In6I3BrCl2 (space group C2/m) by r2SCAN+rVV10 → mean energy of the filled bromine 4p states measured from the valence band edge -3.26 eV, number of 3p electrons per chlorine atom in filled states 5.4, mean energy of the filled chlorine 3p states measured from the valence band edge -3.94 eV
PbMnBr6 (space group P-31m) by HSE06 → calculated min. direct gap 0.90 eV, calculated band gap including spin-orbit coupling 0.73 eV
LiInSnO4 (space group Imma) by r2SCAN → E above hull 29 meV per atom, cohesion energy 4.57 eV atom⁻¹, crystal density 5.67 g/cm³, formation energy with SOC -1.911 eV atom⁻¹
HfPt6Ga (space group P4/mmm) by r2SCAN → B_0 241 GPa
Mg3Ir8B6 (space group Fmmm) by r2SCAN → mean interband ε″ (800–2500 nm) 27
Hf4AlAs (space group I422) by r2SCAN → product of resistivity and electron mean free path along the least favourable axis 35.3 ×10⁻¹⁶ Ω m²
RuRh3Al4 (space group Pmmm) by r2SCAN → mean interband ε″ (800–2500 nm) 19
Hf3Ru (space group Immm) by r2SCAN → calculated E_g 0.00 eV